DFT results

Compound & Space group & Functional & Direct absorption coefficient at 589 nm [per μm] & Ideal solar cell efficiency for a 0.5 μm thick absorber with direct absorption only [%] \\
\hline
Co3MnSe4 & P-43m & r²SCAN shifted to the HSE06 gap & 26 & 20.5 \\